Simulation summary

wurtzite-derived Zn3MoN4 was studied in r2SCAN, where its wavenumber ν̃ of the most intense IR line equals 665 cm^-1, its integrated intensity of the strongest infrared absorption band equals 2316 km/mol, its total infrared intensity equals 8992 km/mol and its ωLO,max equals 849 cm^-1.
Ga2SeS2 in I41md was studied in r2SCAN+rVV10 and r2SCAN, where its wavenumber ν̃ of the most intense IR line equals 273 cm^-1, its integrated intensity of the strongest infrared absorption band equals 557 km/mol, its total infrared intensity equals 1219 km/mol and its ωLO,max equals 386 cm^-1.
Bi4Ta2O11 in P-1 was studied in r2SCAN, where its wavenumber ν̃ of the most intense IR line equals 136 cm^-1, its integrated intensity of the strongest infrared absorption band equals 4288 km/mol, its total infrared intensity equals 26814 km/mol and its ωLO,max equals 871 cm^-1.
Within r2SCAN+U and HSE06, MnTi(SO4)3 in R3c is found to have a wavenumber ν̃ of the most intense IR line of 926 cm^-1, an integrated intensity of the strongest infrared absorption band of 4179 km/mol, a total infrared intensity of 21785 km/mol and an ωLO,max of 1307 cm^-1.
Cs3Mg2Cl7 in I4/mmm was studied in r2SCAN+rVV10 and r2SCAN, where its wavenumber ν̃ of the most intense IR line equals 249 cm^-1, its integrated intensity of the strongest infrared absorption band equals 741 km/mol, its total infrared intensity equals 2235 km/mol and its ωLO,max equals 312 cm^-1.
Within r2SCAN, YBiO2S in P3m1 is found to have a wavenumber ν̃ of the most intense IR line of 314 cm^-1, an integrated intensity of the strongest infrared absorption band of 1899 km/mol, a total infrared intensity of 5176 km/mol and an ωLO,max of 531 cm^-1.
Within r2SCAN, potassium pentavanadate in P31m is found to have a wavenumber ν̃ of the most intense IR line of 662 cm^-1, an integrated intensity of the strongest infrared absorption band of 8888 km/mol, a total infrared intensity of 31020 km/mol and an ωLO,max of 1056 cm^-1.
Within r2SCAN, KMgPO4·H2O in Pmn2_1 is found to have a wavenumber ν̃ of the most intense IR line of 3575 cm^-1, an integrated intensity of the strongest infrared absorption band of 976 km/mol, a total infrared intensity of 6182 km/mol and an ωLO,max of 3601 cm^-1.